Within LDA, Pb2Cd2SSe3 (#6) (remark: doubtful: it includes the strain energy of another functional's geometry) is found to have a formation energy of -0.51 eV/atom.